Calculated properties

compound; space group; functional; result
rhombohedral CaFe12B6 (calcium iron boride); R-3m, no. 166; r²SCAN; "average Bader charge of Ca 1.40 e; average Bader charge of Fe 0.28 e; average Bader charge of B -0.79 e"
rhombohedral Ba6Pd2PtAu intermetallic; R3, no. 146; r²SCAN; "average Bader charge of Ba 1.05 e; average Bader charge of Pd -1.58 e; average Bader charge of Pt -1.75 e; average Bader charge of Au -1.42 e"